r²SCAN+SOC run on SrMg2Zn2In2 (#166), neutral Sr monovacancy, 49-atom cell finished: mean density of states in a window of roughly ±0.4 eV centred on EF = 0.286 states/eV per atom